Simulation summary

Crystal	Symmetry	Case	Method	Remark	Result
RbSnP	R3m	-	GGA-PBEsol	doubtful	ε<sub>∞</sub> (isotropic average) 9.321; mean κ<sub>lat</sub> (T = 300 K) 3.478 W/mK; κ<sub>L</sub> (⊥ c, 300 K) 4.101 W/mK; lattice thermal conductivity parallel to c (300 K) 2.233 W/mK; lattice thermal conductivity (κ<sub>xx</sub> + κ<sub>yy</sub> + κ<sub>zz</sub>)/3 at 300 K with one isotope per element 3.591 W/mK; orientationally averaged refractive index in the long-wavelength limit 3.053
Co2ZrGe2	I4/mmm	-0.8% biaxial strain in the (110) plane	LDA	-	electronic density of states near the Fermi level (within about 0.2 eV) 0.605 states/eV per atom; strain energy 2.117 meV atom⁻¹; average in-plane normal stress (+ tensile, − compressive) -3.076 GPa
orthorhombic GaAlNSb	Pmc2<sub>1</sub>	-	HSE	-	Debye temperature from elastic wave velocities 372.2 K
monoclinic LiCuGa<sub>2</sub>Se<sub>2</sub>S<sub>2</sub>	C2	-	HSE	-	calculated smallest direct gap 2.545 eV